{"compound": "InGa3P4", "space_group": "P3m1", "system": "-3% biaxial strain in the (10-10) plane", "method": "GAM", "mean electron mass [electron masses]": 0.22}